First-principles data

| formula | system | method | remark | result |
|---|---|---|---|---|
| interstitial H near the interface of amorphous La2O3 on amorphous SiO2 | 3.0 Å into the amorphous La2O3 from interface 2, bonded to 1 La + 1 O at charge +1, bonded to 3 La at charge -1, Fermi level at the VBM of amorphous La2O3, against H2 molecules | HSE | one site in one model; the H stays a proton, with its electrons on the stack's own atoms; not converged with the cell's size; not checked against measurements | formation energy (q = 0) 1.39 eV |
| antipolar orthorhombic (Pbca) Hf0.5Zr0.5O2 with Er on 6.25% of the cation sites and compensating vacancies on 1.56% of the O sites | clamped to the polar phase's (111) plane at -2% biaxial strain, in its own lowest orientation, one quasi-random Hf15Zr15Er2O63 cell | r2SCAN+rVV10 | - | volume per cation 32.88 Å^3; mean biaxial stress (tension positive) -8.0 GPa |